Simulation summary

Q: What does DFT-PBEsol give for Ni2GeSi (space group Pmc21)?
A: The ΔH_f is -0.5 eV per atom.

Task: estimate the PET-MAD-S 1.6 (machine-learned potential) result for InGa₄AlN₆ (space group P3m1).
Answer: ΔH_f -0.7 eV per atom

Task: estimate the DFT-PBEsol result for Ge₅SSe₂Te₂ (space group Cm).
Answer: ΔH_f -0.2 eV per atom

Task: estimate the DFT-PBEsol result for AuScF₄ (space group R3̄m).
Answer: ΔH_f -2.5 eV per atom

Q: What does DFT-PBE give for Al₅BN₃P₃ (space group Cm)?
A: The ΔH_f is -0.5 eV per atom.

Task: estimate the PET-OMat-S (machine-learned potential) result for SbTaBi₂Cl₂ (space group P6̄m2) (remark: doubtful: it includes the strain energy of another functional's geometry).
Answer: ΔH_f -0.1 eV per atom

Q: What does DFT-PBEsol give for CdBe₄S₃Se₂ (space group R3m)?
A: The ΔH_f is -0.8 eV per atom.

Task: estimate the DFT-PBEsol result for MnFe2Pd2Ni7 (space group P4mm).
Answer: ΔH_f -0.1 eV per atom

Q: What does DFT-PBEsol give for BaHfAg₂Sb₄ (space group P4mm)?
A: The ΔH_f is -0.3 eV per atom.

Task: estimate the DFT (LDA) result for TiSnS₂Se₂ (space group P3m1) (remark: doubtful: it includes the strain energy of another functional's geometry).
Answer: ΔH_f -0.8 eV per atom

Q: What does PBE+D3(BJ) give for NbWS₄ (space group Cm)?
A: The ΔH_f is -1.1 eV per atom.

Q: What does DFT-PBE give for MoSi₃C₄ (space group Cm)?
A: The ΔH_f is 0.1 eV per atom.

Q: What does PET-OMat-S (machine-learned potential) give for SrMnIn₂ (space group P4/nmm) (remark: doubtful: it relaxed to a cell whose proportions differ from the given one's by over 8%)?
A: The ΔH_f is 0.0 eV per atom.

Q: What does DFT-PBE give for PtPdGeSi (space group Pmc2₁)?
A: The ΔH_f is -0.5 eV per atom.

Task: estimate the DFT-PBEsol result for Ba2ZrHfO6 (space group P4/mmm).
Answer: ΔH_f -3.4 eV per atom

Q: What does DFT (LDA) give for InBN₂ (space group P3m1) (remark: doubtful: it includes the strain energy of another functional's geometry)?
A: The ΔH_f is 0.3 eV per atom.

Task: estimate the DFT-PBE result for Ni₃AgZn₄ (space group Cmmm).
Answer: ΔH_f -0.2 eV per atom

Experiment gives GeSb2Te4 (R-3m) a formation enthalpy of -79.14 kJ/mol (layered tetradymite-like, 298 K, silver-saturated, extrapolated from 455-505 K, EMF of galvanic cells).
Q: What does rev-vdW-DF2 give for rhombohedral GeSb₂Te₄?
A: The ΔH_f is -0.1 eV per atom.

Task: estimate the DFT-PBE result for Ga₃AlBi₄ (space group R3m).
Answer: ΔH_f 0.0 eV per atom

Task: estimate the PBE+U result for EuCo₃Ga₂ (space group P6/mmm).
Answer: ΔH_f -0.2 eV per atom

Q: What does r2SCAN+D3(BJ)-ATM give for Mg₂GaVP₄ (space group I4̄)?
A: The ΔH_f is -0.4 eV per atom.

As measured, Ga2O3 (C2/m) has a formation enthalpy of -1080 kJ/mol (298 K).
Task: estimate the revPBE result for CaIrO3-type Ga₂O₃ (remark: doubtful: it includes the strain energy of another functional's geometry).
Answer: ΔH_f -1.4 eV per atom

Task: estimate the PBE+U result for GdNb₃O₉ (space group C2/m).
Answer: ΔH_f -3.2 eV per atom

Task: estimate the DFT-PBE result for ZrReCo (space group Amm2).
Answer: ΔH_f -0.3 eV per atom